Simulation summary

The recoil ejection of B from the surface of free monolayer of h-BN (kick 50° from the outward normal at a random open azimuth to the B atom, which has 3 B-N bonds to the surface and is outermost, 4.06 nm² cell at 0 K) was studied in r2SCAN, where its pre-kick mean B-N bond length to the surface equals 1.44 angstrom, its initial Bader charge of the B recoil atom equals 2.22 e and its average Bader charge on the bonded N neighbours prior to recoil equals -2.22 e.